{"formula": "Mo (110), bare", "case": "reaction [C6H13S]* + MoO2Cl2 → Cl* + [C6H13S]MoO2Cl* at a full inhibitor layer of hexanethiol (bound by HexSH → C6H13S* + ½ H2; 5.9 per nm²), less one molecule per cell,, 1.54 nm² cell", "xc": "r2SCAN+rVV10", "remark": "the reference layer relaxed to a lower form", "Mo–S distance between the reacting atoms in the transition state [Å]": 3.36, "shorter reacting Mo-Cl distance at the transition state [Å]": 2.48, "d_long(Mo-Cl) of the reacting pairs at the TS [Å]": 3.07}
{"formula": "F-terminated amorphous HfO2 (6.7 F nm⁻²)", "case": "reaction [C4H9S]* + MoO2Cl2 → Cl* + [C4H9S]MoO2Cl at a full inhibitor layer of butanethiol (bound by BuSH + F* → C4H9S* + HF; 4.2 per nm²), 1.19 nm² cell", "xc": "r2SCAN+rVV10", "remark": "an unconfirmed saddle; one patch of a glass that a learned potential made; the slab has a lower form", "Mo–S distance between the reacting atoms in the transition state [Å]": 2.61, "Cl–Hf distance between the reacting atoms in the transition state [Å]": 2.64, "Mo–Cl distance between the reacting atoms in the transition state [Å]": 2.86, "S–Hf distance between the reacting atoms in the transition state [Å]": 2.81}
{"formula": "W (110), bare", "case": "reaction [C4H9S]* + MoCl5 → Cl* + [C4H9S]MoCl4 at a full inhibitor layer of butanethiol (bound by BuSH → C4H9S* + ½ H2; 6.1 per nm²), 1.48 nm² cell", "xc": "r2SCAN+rVV10", "Mo–S distance between the reacting atoms in the transition state [Å]": 3.07, "Mo–Cl distance between the reacting atoms in the transition state [Å]": 3.53, "Cl–W distance between the reacting atoms in the transition state [Å]": 2.39}
{"formula": "disordered RuO2 on Ru(0001) with an OH density of 3.8 nm⁻² (ruthenium native-oxide model)", "case": "reaction [C4H9S]* + MoCl5 → Cl* + [C4H9S]MoCl4 at a full inhibitor layer of butanethiol (bound by BuSH + OH* → C4H9S* + H2O; 3.8 per nm²), 1.57 nm² cell", "xc": "r2SCAN+rVV10", "remark": "an unconfirmed saddle; one patch of a glass that a learned potential made", "Mo–S distance between the reacting atoms in the transition state [Å]": 3.60, "Mo–Cl distance between the reacting atoms in the transition state [Å]": 2.40, "Cl–Ru distance between the reacting atoms in the transition state [Å]": 3.96, "S–Ru distance between the reacting atoms in the transition state [Å]": 4.42}